Calculated properties

DFT (PBEsol) gives yttrium monoxide (#216) (ε_biax = +2% in the (110) plane, all other strains zero) a mean distance to the nearest neighbour of 2.282 Å, a shortest distance from O to its first shell of neighbours of 2.282 Å and a longest distance from O to its first shell of neighbours of 2.292 Å.
DFT (PBE) gives La2NiO4 (Fmmm) (+4.5% shear strain between [110] and [001]) a mean distance to the nearest neighbour of 2.139 Å, a shortest distance from La to its first shell of neighbours of 2.332 Å and a longest distance from La to its first shell of neighbours of 2.854 Å.
DFT (PBEsol) predicts that an ultrathin sheet of Nb2S3Se has a mean distance to the nearest neighbour of 2.476 Å, a height between the outermost atoms of 3.276 Å, a lattice constant a of 3.331 Å, a lattice constant b of 5.770 Å and a mean distance from the Nb site to its 6 nearest neighbours of 2.492 Å.
r2SCAN meta-GGA gives Th2InH4 (I4/mcm) (on the lattice of Th2AlH4) a mean distance to the nearest neighbour of 2.210 Å and a mean distance from the In site to its 18 nearest neighbours of 3.191 Å.
DFT (PBE) predicts that HgCdSTe (#115) (using the HgZnSTe cell parameters) has a mean distance to the nearest neighbour of 2.576 Å and a mean distance from the Cd site to its 4 nearest neighbours of 2.622 Å.
DFT (PBEsol) gives Ba2TiMoO6 (P4/mmm) (-3.6% uniaxial strain along [110], other dimensions held) a mean distance to the nearest neighbour of 2.118 Å, a shortest distance from Ti to its first shell of neighbours of 1.959 Å and a longest distance from Ti to its first shell of neighbours of 1.995 Å.
DFT (PBE) predicts that Sn6SSe2Te3 (#12) (using the Ge6SSe2Te3 cell parameters) has a mean distance to the nearest neighbour of 2.832 Å and a mean distance from the Sn site to its 6 nearest neighbours of 2.903 Å.
DFT (PBEsol) gives NaMoO2 (#166) (ε_biax = +2.4% in the (0001) plane, all other strains zero) a mean distance to the nearest neighbour of 2.187 Å, a shortest distance from O to its first shell of neighbours of 2.140 Å and a longest distance from O to its first shell of neighbours of 2.327 Å.